First-principles data

optB88-vdW predicts that the (11-20) surface of Pt3CuAl6 (space group P3m1) (6.3 Å film) has a work function Φ of 4.70 eV. r²SCAN+SOC predicts that an Ag4AuPd(100) slab (space group C2/m, No. 12) (slab thickness = 17.0 Å) has a work function Φ of 4.18 eV.